First-principles data

Task: estimate the DFT-r2SCAN result for the Y-Rh-Bi compound Y5Rh2Bi (space group I4/mcm).
Answer: ΔH_f -0.77 eV atom⁻¹

Task: estimate the the study of a defect (r²SCAN, against HSE06's band edges) result for Na on Ca's site in SrCaTiGeO6 (space group I-4).
Answer: E_form (mid-gap Fermi level, growth conditions favoring the defect) -0.18 eV

Task: estimate the r²SCAN+U result for the (001) surface of Mn3O4 (space group I41/amd) (on: cation).
Answer: adsorption energy E_ads of CO on a surface metal or metalloid cation -0.22 eV, adsorption energy E_ads of H2O on a surface metal or metalloid cation -0.53 eV and CO adsorption energy minus H2O adsorption energy on a metal/metalloid cation 0.31 eV

Task: estimate the r²SCAN+rVV10 result for actinium iodide (AcI3) (space group P6_3/m).
Answer: net magnetic moment μ 0.00 Bohr magnetons per atom